Simulation summary

r²SCAN predicts that AlScPt2Ga2 (P-3m1) has an enthalpy of formation of -0.88 eV atom⁻¹.
HSE06 gives TaNb3O8F4 (Pmm2) an enthalpy of formation of -3.04 eV atom⁻¹.